Computed values

cubic HfIr2Zn (Fm-3m, #225)
functional: GGA-PBEsol
density of states within about 0.2 eV of the Fermi level: 0.110 states/eV per atom

monoclinic Ge5Hf10Mo (C2/m, #12), close dopant pair
functional: r²SCAN
shortest distance between the two Mo atoms: 3.189 Å